DFT results

PBE run on O10 Ta3 V1 (No. 38), +1.5% biaxial strain in the (100) plane finished: strain energy = 4.442 meV per atom, mean in-plane stress σ∥ (positive = tensile) = 3.077 GPa
rSCAN run on Ni3 Sn2 Zn3 (No. 25) finished: near-Fermi-level density of states (DOS, window half-width ≈ 0.2 eV) = 0.424 states/eV per atom